B3LYP-D4/C-PCM run on the intermediate in the aqueous cleavage of the Si-Cl bond of Si(OSiH3)3-Cl (a cluster model of SiO2 with leftover Cl) by F⁻, 3 further explicit waters, etchant at 1 mol/L, associative path; at this point: adduct finished: Si–Cl(leaving group) distance = 2.408 Å, silicon–fluorine distance in the new bond = 1.728 Å, angle θ between the newly formed bond and the bond to the leaving group (LG) = 179 degrees
ωB97X-D3(BJ) run on the product complex of the gas-phase reaction SiCl3(CH2CH2CH3) + Si(OSiH3)3 → SiCl2(CH2CH2CH3) + SiCl(OSiH3)3, doublet; second reactant: a molecular model of an E′ centre, which is a threefold Si with an unpaired electron; surface modeled: silica finished: length of the Si–Cl bond that is cleaved in the reaction = 3.61 Å, silicon-chlorine bond order from Mayer analysis for the bond that the reaction breaks = 0.02, r_Si–Cl (bond formed during the reaction) = 2.05 Å, Mayer bond order of the new Si–Cl bond made by the reaction = 1.15